DFT results

Compound; Space group; Case; Method; Result
C11b niobium disilicide; -; (110) surface plane; r2SCAN meta-GGA; surface energy per unit area 1.96 J/m²
ZrV2S5; P-1; -; r2SCAN+rVV10; "density 3.83 g/cc; E_hull (compound itself excluded from the hull) 26 meV per atom; cohesive energy 5.34 eV/atom; density of states at the Fermi level 0.07 per eV per atom"
Ag5BiSeS3; No. 4; -; r2SCAN+rVV10; "density 7.52 g/cc; E_hull (compound itself excluded from the hull) 12 meV per atom; cohesive energy 3.22 eV/atom; density of states at the Fermi level 0.01 per eV per atom"
RbMnO2; I-42d; -; r2SCAN+U; V/N 16.9 Å3/atom